crystal & symmetry & case & method & remark & result \\
\hline
(10-10) hexagonal CoIn6Bi2 surface & P-62m, hexagonal & 20.7 Å thick & r2SCAN+rVV10 & doubtful: the cells may differ in a second way, such as a distortion that only some of them made, so their differences needn't come from the stated change & surface energy σ 0.5 J/m2 \\
orthorhombic V2Mo2Ge3Si5 & Amm2, orthorhombic & Fe on the vanadium site (next to 3 Ge and 7 Si), sublattice concentration 1/6 & r2SCAN+rVV10 & - & energy of substitution 1.5 eV \\
(1 0 0) tetragonal Fe2TlS2 surface & I4/mmm, tetragonal & 3.6 Å thick & HSE & - & work function 4.7 eV \\
cubic TaTcIrAl & F-43m, cubic & - & DFT-LDA & doubtful: it includes the strain energy of another functional's geometry & ΔH_f -0.7 eV/atom \\
Au5Ag4 & I4/mmm & Hg substituting for Au (next to 4 Ag and 8 Au), 1 in 15 & optB88-vdW & doubtful: it includes the strain energy of another functional's geometry & energy of substitution 0.4 eV \\
Nb3WMo2 & - & (010)-cut slab, ~8 Å thick ({100} of the parent tetragonal lattice), outermost Mo replaced by Re & HSE & - & work function 3.8 eV \\
CsRbMgSn & Amm2 & P substituting for Sn (site 1 of 2), 1 in 8 & optB88-vdW & doubtful: it includes the strain energy of another functional's geometry & energy of substitution -0.5 eV \\
monoclinic FeBi2F8 & C2/m, monoclinic & neutral F-site vacancy (2-fold site), 33 atoms per supercell & HSE & doubtful: the cells may be in different spin or electronic states, so their differences needn't come from the stated change & calculated largest energy gap near the Fermi level 1.387 eV \\
monoclinic Sn5Ge7 & Cm, monoclinic & In on the Sn site (site 2 of 5), sublattice concentration 1/10 & HISS & - & near-Fermi-level density of states (DOS, window half-width ≈ 0.4 eV) 0.127 states/eV per atom \\
trigonal CsTlZn2Sb2 & P-3m1, trigonal & - & r2SCAN+SOC & - & CBM effective mass 0.24 m0 \\
ordered AlTe0.5Se0.5 & - & 2D slab & r²SCAN & - & mixing energy relative to isostructural AlTe and AlSe sheets 14.62 meV/atom \\
Cs2N3Br & P4/mbm & neutral Br vacancy, 24-atom cell & r²SCAN & - & M_tot per cell 1 μ_B; largest atomic spin magnetic moment 0.015 μ_B \\
rhombohedral MgY3N & R-3c, rhombohedral & - & GGA-PBEsol & - & cell volume per atom 22 Å^3/atom \\
orthorhombic Pd4Hg3 & Immm, orthorhombic & - & GGA-PBEsol & - & bulk modulus B_0 152 GPa \\
tetragonal Zr4PdPt3In8 & I4/mmm, tetragonal & - & HSE & - & calculated E_gap 0.0 eV \\
rhombohedral Y4RuCu2Zn & R-3m, rhombohedral & Cd on the Cu site, sublattice concentration 1/8 & r²SCAN & - & near-Fermi-level density of states (DOS, window half-width ≈ 0.4 eV) 0.624 states/eV per atom \\
(1 1 0) tetragonal In2SbBi surface & I-42d, tetragonal & 9.4 Å thick & SCAN & - & valence band maximum below the vacuum level 4.5 eV \\
hexagonal Co11Cu3 & P-6m2, hexagonal & - & r²SCAN & - & cell parameter a 2.473 Å; c 28.75 Å \\
rock-salt indium phosphide & - & W on the In site, sublattice concentration 1/16 & rVV10 & - & near-Fermi-level density of states (DOS, window half-width ≈ 0.4 eV) 0.411 states/eV per atom \\
tetragonal La2Pd4BiSb3 & P-4m2, tetragonal & - & BEEF-vdW & - & near-Fermi-level density of states (DOS, window half-width ≈ 0.4 eV) 0.460 states/eV per atom \\
In4GaAs4Sb & Cm & neutral As vacancy (site 2 of 4), 30-atom cell, from the pure elements & DFT-LDA & doubtful: it includes the strain energy of another functional's geometry & formation energy 2.7 eV \\
Ga4P2AsSb & P2221 & - & TM & - & calculated largest energy gap near the Fermi level 0.698 eV; calculated energy gap between occupied and unoccupied states 0.698 eV \\
(0 0 1) YFeO3 orthoferrite surface & - & 5.1 Å thick & HSE & doubtful: the run may have ended in a false, metastable or unconverged electronic or spin state & electron affinity (EA) 4.5 eV \\
monoclinic Pt3Cu2Al10 & C2/m, monoclinic & neutral Al self-interstitial, 45-atom simulation cell, with respect to the elemental phases & SOGGA & doubtful: it includes the strain energy of another functional's geometry & formation energy -0.2 eV \\